First-principles data

* CsZrBS$_4$ in P2$_1$/m, monoclinic: DFT (r2SCAN) B–S nearest-neighbor distance 1.91 Å, Zr–S nearest-neighbor distance 2.53 Å, Cs–S nearest-neighbor distance 3.36 Å